Simulation summary

| Compound | Case | Functional | Remark | Result |
|---|---|---|---|---|
| Pt(111) without adsorbates | one impact of a neutral 14.3 eV Xe atom, incident axis tilted 45° from the surface normal, two top-layer Pt atoms 0.89 and 1.11 Å off axis, slab T = 0 K, depth from the top host atom (+ below, − above) | r2SCAN molecular dynamics | one trajectory, not a mean | projectile kinetic energy at 1.3 fs 14.36 eV; projectile kinetic energy at 16.5 fs 14.40 eV; projectile kinetic energy at 30.6 fs 14.42 eV; projectile kinetic energy at 44.8 fs 14.30 eV; projectile kinetic energy at 59 fs 13.84 eV; projectile kinetic energy at 73.7 fs 11.57 eV |
| clean Si(100) surface with the p(2×2) buckled-dimer reconstruction | one impact of a neutral 15 eV Ar atom, target at 0 K, bombarded at normal incidence, line of incidence 1.79 Å from Si in the surface plane and 0.84 Å from Si 1.4 Å beneath it, depth zero at the highest host atom, negative on the vacuum side | r2SCAN molecular dynamics | one trajectory, not a mean | projectile kinetic energy at 1.3 fs 15.00 eV; projectile kinetic energy at 8.9 fs 14.90 eV; projectile kinetic energy at 16.6 fs 14.46 eV; projectile kinetic energy at 24.5 fs 13.19 eV; projectile kinetic energy at 33 fs 10.71 eV; projectile kinetic energy at 42.6 fs 7.76 eV |